Calculated properties

Calculations on an O atom (bonded to 1 In and 2 Ga at 1.85 to 2.15 Å) in low-density amorphous InGaZnO4 (4.75 g/cm³) (defect-free, quenched sample 5) with LAK on r2SCAN geometries (remark: such values missed their lab check; a learned potential made the glass) yield a ¹⁷O quadrupolar coupling constant C_Q of 4.85 MHz.